Computed values

[DFT (r2SCAN)] amorphous Fe₀.₇₂Cr₀.₀₆Si₀.₀₆B₀.₁₆ (remark: a learned potential made the glass): harmonic heat capacity at 100 K = 0.236 J/g·K, harmonic heat capacity at 150 K = 0.339 J/g·K, harmonic heat capacity at 200 K = 0.400 J/g·K, harmonic heat capacity at 250 K = 0.438 J/g·K, harmonic heat capacity at 300 K = 0.463 J/g·K, harmonic heat capacity at 400 K = 0.491 J/g·K